Computed values

crystal & case & functional & length of the newly formed Si-Ge bond in the product [angstrom] & length of the newly formed Br-Ge bond in the product [angstrom] \\
\hline
otherwise H-covered Ge(001)-2×1 & reaction SiH2Br2(g) → SiH2Br* + Br* (dissociative adsorption) at the two atoms of one dimer (bare Ge and bare Ge), 2.56 nm² cell & r2SCAN+rVV10 & 2.38 & 2.34 \\